DFT results

According to r²SCAN, Zr3Os5Be (P-62m) has a net magnetic moment μ of 0.0 μB/atom.
At the r²SCAN level, TlTaF6 (P42/mcm) shows a net magnetic moment μ of 0.0 μB/atom.
At the r²SCAN level, Co4Be2SiB (I4/mmm) shows a net magnetic moment μ of 0.0 μB/atom.
At the r²SCAN level, CsReBr4 (P4/mmm) shows a net magnetic moment μ of 0.0 μB/atom.